DFT results

Crystal	System	Method	Highest filled level relative to the vacuum (on the atom's side) [eV]	Lowest empty level relative to the vacuum (on the atom's side) [eV]
one manganese atom on free-standing monolayer 1H-WSe$_2$ with oxygen in place of one selenium of the upper face	where it lands from above, in a periodic sheet of 81 atoms	HSE06+rVV10 on r²SCAN+rVV10 geometries	-4.06	-3.57